formula; system; method; shortest Sn-Sn distance in the cluster [Å]; d_min to surface Cu [Å]; cluster net charge from Bader analysis [e]; net Hirshfeld spin moment of the cluster [Bohr magnetons]; metal–support adhesion energy of the whole cluster, with the free cluster held in its adsorbed shape (positive if bound) [eV]
Sn2 cluster on Cu(111); lowest flat-lying form; r2SCAN+rVV10; 2.93; 2.56; 0.49; 0.0; 5.12